First-principles data

HSE06+BSE predicts that KBr2 (space group C2/m) has a lowest direct exciton binding energy of 2.875 eV.
r²SCAN+D3(BJ)+SOC predicts that a tin substitutional on aluminum in Pt2CuAl (space group #139) (sublattice concentration 1/8) has an electronic density of states near the Fermi level (within about 0.4 eV) of 0.242 states/eV per atom.
r²SCAN+D4 predicts that CsAuZnTe2 (space group #67) has an E_form of -0.68 eV atom⁻¹.
rev-vdW-DF2 gives As substituting for Ge (next to 2 Ge, 2 Ni and 4 Pd) in Pd3NiGe4 (space group Pm) (1 in 16) an electronic density of states near the Fermi level (within about 0.4 eV) of 0.326 states/eV per atom.
DFT (PBEsol) predicts that a (001) slab of Cu3Nb2O8 (space group #2) (t_film = 5.8 Å) (remark: not the ground state) has a total magnetic moment per atom of 0.08 μ_B/atom.
DFT (PBEsol) predicts that Pb6STeSe4 (space group #8) has an average volume per atom of 28.6 Å³/atom.
DFT (r2SCAN) predicts that neutral iron on the cobalt site (site 1 of 3) in Fe13Co3 (space group #123) (32 atoms/cell) has an electronic density of states near the Fermi level (within about 0.4 eV) of 0.568 states/eV per atom, a spin polarisation of the electronic states near the Fermi level of -50.68 %, a total magnetic moment per cell of 80.42 μ_B and a maximum site-projected spin moment of 2.856 μ_B.
DFT (r2SCAN) gives Ta5Nb2N7 (space group P-6m2) an E_form of -1.34 eV atom⁻¹.
HSE12s gives Sc6RuP2 (space group #157) an electronic density of states near the Fermi level (within about 0.4 eV) of 0.785 states/eV per atom.
DFT (PBEsol) gives a lanthanum substitutional on titanium (15-fold site) in Ti5Ge3 (space group #193) (sublattice concentration 1/20) an electronic density of states near the Fermi level (within about 0.4 eV) of 0.785 states/eV per atom.
DFT (PBEsol) predicts that a neutral missing arsenic atom (next to 6 Nb) in TaNb7As3P5 (space group #5) (32-atom cell, μ_i = μ_i(pure element)) has an E_form of 4.00 eV.
DFT-LDA predicts that Ti5Si3O (space group #193) (remark: doubtful: it includes the strain energy of another functional's geometry) has an E_form of -1.40 eV atom⁻¹.
DFT-LDA gives a (110) slab of InGaSb2 (space group #26) (t_film = 3.9 Å) an ionisation energy of 5.09 eV.
DFT (r2SCAN) gives a neutral missing iridium atom in SrMgIrGe2 (space group #119) (25 atoms/cell) an electronic density of states near the Fermi level (within about 0.4 eV) of 0.487 states/eV per atom.
hybrid DFT (HSE06) predicts that Cl substituting for Se (next to 2 Cd and 4 Mg) in Mg2Cd4S3Se3 (space group P2/m) (1 in 6) has a computed largest E_g near the Fermi energy of 0.950 eV and a computed E_LUMO − E_HOMO of 0.000 eV.
DFT-LDA predicts that neutral tin on the selenium site in Cu2SnS2Se (space group #8) (36-atom cell, μ_i = μ_i(pure element)) (remark: doubtful: it includes the strain energy of another functional's geometry) has an E_form of 0.64 eV.